Compound & Space group & System & Functional & Remark & Result & measured \\
\hline
cubic ordered AlSb$_{0.75}$As$_{0.25}$ & No. 215 & - & GGA-PBEsol & - & electron effective mass m* 0.17 m_0 & - \\
hexagonal ZrN & No. 194 & - & r2SCAN meta-GGA & - & N(E) within ~0.2 eV of E$_F$ 0.262 states/eV per atom & - \\
monoclinic ordered InP$_{0.2}$As$_{0.8}$ & No. 8 & - & r2SCAN meta-GGA & - & E$_{form}$ -0.39 eV atom⁻¹ & - \\
AuCu3Sn4 & P-3m1 & (10-10) surface, 11.0 Å film & GGA-PBE & - & N(E) within ~0.2 eV of E$_F$ 0.470 states/eV per atom & - \\
cubic LaB$_6$ & No. 221 & substitutional Zr impurity at the La site, 1 out of 4 & GGA-PBEsol & doubtful & substitution energy 3.18 eV & - \\
trigonal Mo$_2$S$_2$SeTe & No. 156 & neutral vacancy on the Mo sublattice (next to 3 S and 3 Te), cell size N$_{atoms}$ = 24 & DFT-LDA & doubtful: the moment doesn't fit the electron count, so bands are partly filled on this k-mesh & M$_{tot}$ per cell 0.707 Bohr magnetons; largest atomic spin magnetic moment 0.112 Bohr magnetons & - \\
trigonal InGa$_2$AsSb$_2$ & No. 156 & neutral As antisite on the In site, 24-atom supercell, elemental reference states & GGA-PBEsol & - & formation energy E$_f$ 1.05 eV & - \\
tetragonal ZrOS & P4/nmm & (100) surface, 9.0 Å film & PBEsol0 & - & calculated lowest direct band-gap energy E$_{dir}$ 3.135 eV & - \\
4H-SnS$_2$ & - & substitutional N impurity at the S site (site 1 of 2), 1 out of 16 & MACE-MPA-0+D3(BJ) (machine-learned potential) & - & substitution energy 2.72 eV & - \\
In2GaAlP4 & Pm & - & GGA-PBEsol & - & m$_h$* (harmonic average over directions) 0.208 m_0; Γ-point frequency of the computational cell's topmost phonon branch 417.0 cm⁻¹; mixing energy relative to In$_3$AlP$_4$ and Ga$_3$AlP$_4$ in the Amm2 structure 20.48 meV per atom & - \\
orthorhombic ordered Hf$_{0.5}$Ti$_{0.5}$O$_2$(010) & No. 18 & slab thickness = 5.1 Å & GGA-PBE & - & calculated lowest direct band-gap energy E$_{dir}$ 3.016 eV & - \\
orthorhombic Hf$_2$TiC$_3$(001) & No. 71 & slab thickness = 14.3 Å & GGA-PBEsol & - & surface formation energy 3.82 J m-2 & - \\
monoclinic CaSc$_2$Te$_2$Se$_2$ & No. 10 & - & PET-OMat-S+D3(BJ) (machine-learned potential) & - & volume per atom 27.5 A^3/atom & - \\
bcc Mo(001) & - & slab thickness = 7.8 Å & PW91 & doubtful: it includes the strain energy of another functional's geometry & surface formation energy 3.30 J m-2 & Mo (Im-3m): mean surface energy = 1.96 J/m² (solid-vapor, at the melting point) \\
orthorhombic Y$_3$NbO$_7$ & No. 63 & - & GGA-PBE & doubtful: it includes the strain energy of another functional's geometry & E$_{form}$ -3.36 eV atom⁻¹ & - \\
cubic SrF$_2$(110) & - & slab thickness = 4.1 Å & HSE06@PBE & - & E$_{vac}$ − E$_{VBM}$ 8.87 eV & SrF2 (Fm-3m): ionisation energy = 10.96 eV (printed as work function, Fermi energy plus half the gap) \\
cubic ordered InSb$_{0.25}$P$_{0.75}$ & No. 215 & - & r2SCAN meta-GGA & - & unit-cell edge length a 6.068 Å & - \\
CuPt-ordered In$_{0.5}$Ga$_{0.5}$Sb(11$\bar{2}$0) & - & slab thickness = 4.5 Å & GGA-PBE & doubtful: it includes the strain energy of another functional's geometry & surface formation energy 0.32 J m-2 & - \\
tetragonal TiWRh$_2$ & No. 123 & substitutional Mo impurity at the W site, 25% Mo doping & r2SCAN meta-GGA & - & unit-cell edge length a 2.801 Å; length of lattice vector c 7.484 Å; ⟨d⟩ from the doped site to its 12 NNs 2.759 Å; per-atom volume change ΔV/V$_0$ -0.223 % & - \\
cubic MgZnAl$_4$O$_8$ & No. 216 & neutral H in an interstitial position, cell size N$_{atoms}$ = 28 & GGA-PBEsol & - & M$_{tot}$ per cell 1 Bohr magnetons; largest atomic spin magnetic moment 0.297 Bohr magnetons & - \\
rammelsbergite (NiAs$_2$) & - & (100) facet, slab thickness = 11.8 Å & GGA-PBE & - & work function φ 4.72 eV & - \\
trigonal PdAuSn$_2$ & No. 164 & - & GGA-PBE & - & E$_{form}$ -0.35 eV atom⁻¹ & - \\
rhombohedral ordered Mg$_{0.8}$Zn$_{0.2}$O & No. 166 & - & MACE-MPA-0 (machine-learned potential) & - & volume per atom 9.8 A^3/atom & - \\
tetragonal CuAlTe$_2$ & No. 122 & - & GGA-PBEsol & - & calculated energy band gap 1.15 eV & band gap = 2.06 eV (chalcopyrite, 300 K) \\